Simulation summary

formula	symmetry	case	method	remark	maximum zone-center phonon frequency (no LO-TO splitting) [cm^-1]
rhombohedral Y₆WO₁₂	R-3	+2.4% strain applied along the [0001] axis	PET-MAD-S 1.6 (machine-learned potential)	without LO-TO splitting	774
tetragonal AgAlSnSe₄	I-4	-	r2SCAN	without LO-TO splitting	363
tetragonal Rb₂TeBr₄I₂	I4/m	-	PBEsol	without LO-TO splitting	184
tetragonal TiS₂	P4₂/mnm	P = 2 GPa	PET-MAD-S 1.6 (machine-learned potential)	without LO-TO splitting	411
triclinic RbAsCl₃F	P1	-1.5% biaxial strain parallel to (001)	PBEsol	without LO-TO splitting	600
Cd3HgS3Se	P3m1	-	r2SCAN	without LO-TO splitting	286
L12 TaRh3	Pm-3m	+1.2% uniaxial strain along [001]	HSE06	without LO-TO splitting	242
C54 RuAl₂	-	+1.5% strain applied along the [010] axis	LDA	without LO-TO splitting	477